{"compound": "tetragonal GeLuS", "space_group": "P4/nmm", "method": "optB86b-vdW", "calculated bandgap [eV]": 0.00}
{"compound": "hexagonal Gd2O3", "space_group": "P-3m1", "system": "biaxially strained by -3.6% in the (10-10) plane, cell otherwise fixed", "method": "HISS", "remark": "doubtful: the k-points may have missed a band edge, or a crossing of bands", "calculated bandgap [eV]": 6.31, "measured": "unstrained Gd2O3 (bixbyite, Ia-3): band gap 5.3 eV"}
{"compound": "trigonal AlCuRh", "space_group": "P-3m1", "method": "HSE12", "calculated bandgap [eV]": 0.00}
{"compound": "monoclinic ordered Cd0.25Zn0.75Se0.5Te0.5", "space_group": "Cm", "method": "revPBE0", "calculated bandgap [eV]": 2.23}
{"compound": "trigonal At2AuLi", "space_group": "P3m1", "method": "HISS+SOC", "calculated bandgap [eV]": 0.39}
{"compound": "trigonal S4Se6Ti2V3", "space_group": "P3m1", "system": "cell parameters taken from Ti2Sn3S4Se6", "method": "HSE06", "calculated bandgap [eV]": 0.00}
{"compound": "Y2Ag2Se3S", "space_group": "Cm", "system": "at 8 GPa", "method": "HISS", "calculated bandgap [eV]": 2.66}
{"compound": "tetragonal AlHfNb2", "space_group": "P4/mmm", "method": "r2SCAN+SOC", "calculated bandgap [eV]": 0.00}
{"compound": "monoclinic ordered Mg0.5Zn0.5SiAs2", "space_group": "Pc", "method": "mTASK", "calculated bandgap [eV]": 2.27}
{"compound": "triclinic BrI2In", "space_group": "P-1", "method": "HSE06+D3", "calculated bandgap [eV]": 3.09}
{"compound": "rhombohedral Au3KNa2PSb", "space_group": "R3m", "method": "HSE06", "calculated bandgap [eV]": 0.74}
{"compound": "orthorhombic ordered YSc0.5In0.5N2", "space_group": "Cmmm", "system": "at 8 GPa", "method": "mBJ", "calculated bandgap [eV]": 1.78}
{"compound": "rhombohedral Sc2Se2Te", "space_group": "R-3m", "method": "r2SCAN+rVV10", "calculated bandgap [eV]": 1.31}
{"compound": "tetragonal AgLa2Y", "space_group": "I-4m2", "method": "HISS", "calculated bandgap [eV]": 0.00}
{"compound": "rhombohedral S2SnZn", "space_group": "R-3m", "method": "N12", "calculated bandgap [eV]": 0.00}
{"compound": "tetragonal ordered K0.5Rb1.5PtH2", "space_group": "P-4m2", "system": "ε_[100] = -1.6%, uniaxial", "method": "HSE06", "calculated bandgap [eV]": 2.82}